DFT results

## IrCs₄O₄ (C2/m, #12)
r²SCAN results
computed energy band gap: 0.89 eV

## AlAsO₄(100) (P2₁, #4), 13.3 Å slab
AM05 results
remark: doubtful: a missing or small moment may come from starting with too little spin, or none
computed energy band gap: 0.00 eV

## La5Ag4Sn (P4/mmm), (101) surface, 14.6 Å film
HISS results
computed energy band gap: 0.00 eV

## Hf₂ZrSe₃S₃ (Cm, #8)
HSE06+D3(BJ) results
computed energy band gap: 1.41 eV

## SnNaF₂Br(010) (P2₁/m, #11), 4.0 Å slab
HSE12s results
computed energy band gap: 4.96 eV

## ordered K₀.₅Na₀.₅CuS (Imm2, #44)
SCAN+rVV10 results
computed energy band gap: 0.56 eV

## Al₃PdSr(100) (I4mm, #107), 8.7 Å slab
HSEsol results
computed energy band gap: 0.00 eV

## CuYSrS₃ (P2₁/m, #11)
HSE results
computed energy band gap: 1.75 eV

## MgZnGeO4 (Imma)
GW (G₀W₀@HSE06) results
computed energy band gap: 4.97 eV

## AlGa₃Ba(100) (I4mm, #107), 11.4 Å slab
GGA-PBEsol results
computed energy band gap: 0.00 eV

## AlRuIr₃Ta₃ (I4/mmm, #139)
TM results
computed energy band gap: 0.00 eV

## GaNiLa₂Si₂(010) (Imm2, #44), 4.2 Å slab
HSE results
computed energy band gap: 0.00 eV

## TaCu2 (P6/mmm), (11-20) surface, 8.4 Å film
GGA-PBEsol results
computed energy band gap: 0.00 eV

## MgSiSbAs (I2₁2₁2₁, #24)
mBEEF results
computed energy band gap: 1.28 eV

## Y3CuZn2 (P4/mmm), (110) surface, 9.8 Å film
HSE12 results
computed energy band gap: 0.00 eV

## AlPd₈, film, in (001) orientation,, film thickness ~8 Å
HSE results
computed energy band gap: 0.00 eV

## ordered W₀.₆Mo₀.₄Ge₀.₄Si₁.₆(110) (C2/m, #12), 7.8 Å slab
HSE results
computed energy band gap: 0.00 eV

## ordered GaSe₀.₅S₀.₅ (Pm, #6)
PBEsol+D3(BJ) results
computed energy band gap: 1.24 eV

## CdO (I4/m)
HSE results
computed energy band gap: 1.59 eV
expt.: CdO (Fm-3m): optical gap = 2.5 eV (direct)

## Pb4CdTe5 (C2/m)
HSE results
computed energy band gap: 0.91 eV

## Ni₄PtCo₂(100) (Imm2, #44), 5.1 Å slab
r²SCAN results
computed energy band gap: 0.00 eV

## Al₃V₂(001) (P4₁32, #213), 8.3 Å slab
r²SCAN results
computed energy band gap: 0.00 eV

## CrHf₄N₄ (I4/m, #87)
HSE03 results
computed energy band gap: 0.00 eV

## NiIrBaSi₂(100) (I4̄m2, #119), 8.0 Å slab
HSE results
computed energy band gap: 0.00 eV